With r2SCAN+rVV10, we obtain for Ba3AgNbS6 (R-3c, #167) a basal-plane hole effective mass of 3.4 m0 and a hole mass parallel to the c-axis of 0.99 m0.

Calculations on ordered Sr0.5Ca0.5S (P4/mmm, #123) with r2SCAN+rVV10 yield an average electron effective mass of 0.43 m0.

With r2SCAN+rVV10 shifted to the HSE06 gap, we obtain for C20H24BrNO3 (P1, #1) a long-wavelength limit of the optical refractive index n∞ of 1.73, a high-frequency dielectric constant of 2.98, an index of refraction n for 589 nm light of 1.77, a long-wavelength birefringence of 0.321, a double refraction for 589 nm light of 0.379 and an Abbe value of 20.

With r²SCAN, we obtain for Y8Mg (Fmmm, #69) a bare plasma frequency ωpl of 1.77 eV, a √⟨v_F²⟩ of 2.02 ×10⁵ m/s, a resistivity–mean free path product (ρλ) of 34.5 ×10⁻¹⁶ Ω m², a smallest intraband plasma frequency of 1.58 eV, an ωp,max of 2.08 eV and a best-axis ρλ of 25.7 ×10⁻¹⁶ Ω m².

With r²SCAN, we obtain for MgGeB2O6 (C2/c, #15) an electron DOS effective mass of 0.55 m0, an effective density of states at the conduction band edge at room temperature of 1e+19 cm⁻³, an energy separation to the next conduction band of 1.40 eV, an effective hole mass of 2.7 m0, an effective hole mass for density of states calculations of 3.1 m0 and a hole effective density of states (Nv) at room temperature of 1.3e+20 cm⁻³.

Calculations on MgIn2GeN4 (I-42m, #121) with r²SCAN yield an electric field gradient Vzz at Mg of 2.01 ×10²¹ V/m², a quadrupole asymmetry parameter for magnesium of 0.00, an absolute value of the nuclear quadrupole coupling constant of magnesium of 9.68 MHz, a highest pure quadrupole resonance frequency of magnesium of 2.90 MHz, an electric field gradient Vzz at In of -2.91 ×10²¹ V/m² and a quadrupole asymmetry parameter for indium of 0.00.

Calculations on Sc3Ir2Ga (P4/mmm) with r²SCAN yield a V/N of 17 Å³ per atom.

Calculations on Ca4RhCu (C2/c, #15) with r²SCAN yield an electric field gradient Vzz at Rh of -9.95 ×10²¹ V/m², a quadrupole asymmetry parameter for rhodium of 0.33, an electric field gradient Vzz at Cu of 2.36 ×10²¹ V/m², a quadrupole asymmetry parameter for copper of 0.15, an absolute value of the nuclear quadrupole coupling constant of copper of 12.5 MHz and a highest pure quadrupole resonance frequency of copper of 6.29 MHz.